{"formula": "Ti at the Σ11 (113)[1-10] symmetric tilt grain boundary in fcc Rh", "case": "one solute atom per 0.84 nm²", "xc": "r²SCAN", "remark": "this method missed its lab check", "impurity segregation energy from substitutional solution in bulk rhodium, energetically most favourable site (negative if bound) [eV]": -0.05}